Simulation summary

hexagonal ordered W0.75Mo0.25Se2 (space group P-6m2, no. 187), -3% biaxial (0001) strain at constant perpendicular cell length by PBE+D3(BJ) => average nearest-neighbor distance ⟨d_NN⟩ 2.516 Å, shortest center-to-vertex distance in the Mo coordination polyhedron 2.509 Å, longest center-to-vertex distance in the Mo coordination polyhedron 2.509 Å
tetragonal NaLaPb2O6 (space group I-42m, no. 121) by r²SCAN => volume per atom 14.5 Å^3/atom